1. Cu2NbZn3 (P4/mmm): PBEsol DOS near EF (about ±0.2 eV) 0.368 states/eV per atom, polycrystalline shear modulus in the Voigt-Reuss-Hill approximation 62.17 GPa, E_Hill 163.4 GPa, C11 212.2 GPa, C12 106.8 GPa, C13 129.1 GPa